First-principles data

PdSe2 (Pa-3), (001) surface, 12.5 Å film; GGA-PBE; surface energy: 0.21 J/m²